Computed values

| Compound | System | Theory | Remark | Result |
|---|---|---|---|---|
| α-quartz SiO2(10-10) with 7.6 vicinal silanols per nm² | etch step (*O)2SiF2 + HF(g) + HF(g) → (*O)SiF3 + *OH + HF(g) (HF breaking the Si-O back bond, with a second HF as the proton's relay; once the site has reacted with 1 HF), 1.31 nm² cell | r²SCAN+rVV10 | - | HOMO level of the slab before the etch step (E_vac = 0) -8.29 eV; lowest unoccupied orbital energy of the initial slab on the absolute vacuum scale -2.08 eV; highest occupied orbital energy ε_HOMO of the slab relative to E_vac (post-step, any volatile product removed) -8.26 eV; lowest unoccupied orbital energy ε_LUMO of the slab relative to E_vac (post-step, any volatile product removed) -2.05 eV |
| (100)-oriented Si₀.₅Ge₀.₅ with a 2×1 surface whose dimer atoms each carry one Cl | etch step (*Si)SiCl3 → *SiCl + SiCl2(g) (SiCl2 leaving; once the site has reacted with 2 Cl2), Si site (starting bonds Cl 2.05, Cl 2.05, Cl 2.06, Si 2.46 Å) whose 2.06 Å and 2.46 Å bonds are both broken, cell area 1.22 nm² | r²SCAN+rVV10 | includes the strain of a crowded layer; its k-points omit Γ, so the gap may be too wide; may include the relief of strain in an etched pit; one random arrangement of the alloy | highest occupied orbital energy ε_HOMO of the slab relative to E_vac (post-step, any volatile product removed) -6.37 eV; lowest unoccupied orbital energy ε_LUMO of the slab relative to E_vac (post-step, any volatile product removed) -4.77 eV |
| bare HfO₂(1̄11) (monoclinic) | reaction SiH3(NSi2H6) → SiH3* + NSi2H6* (dissociative adsorption), cell area 1.31 nm² | r²SCAN+rVV10 | - | E_HOMO (slab, vs. vacuum, before reaction) -6.86 eV; position of the initial slab's lowest empty electronic state relative to E_vac -2.34 eV; change in outward dipole moment per cell from the initial surface to the transition state -0.25 e Å |
| (0001) surface of β-Si₃N₄ terminated by Cl (6.0 nm⁻²) and NH (6.0 nm⁻²) | etch step (*N)2(*NH)SiCl + HF(g) + NH3(g) → (*N)2SiClF + *NH2 + NH3(g) (HF breaking the Si-N back bond (to *NH), with NH3 as the proton's relay), cell area 1.50 nm² | r²SCAN+rVV10 | one edge is a state of the slab's back | HOMO level of the slab before the etch step (E_vac = 0) -6.42 eV; lowest unoccupied orbital energy of the initial slab on the absolute vacuum scale -1.85 eV |
| H-terminated Ge(110) (one H per surface Ge atom) | etch step (*Ge)(*GeH)2Ge(NH2) + HCl(g) → (*Ge)(*GeH)GeCl(NH2) + *GeH2 (HCl breaking the Ge-Ge chain bond), cell area 1.36 nm² | r²SCAN+rVV10 | its k-points omit Γ, so the gap may be too wide | HOMO level of the slab before the etch step (E_vac = 0) -5.05 eV; lowest unoccupied orbital energy of the initial slab on the absolute vacuum scale -2.93 eV |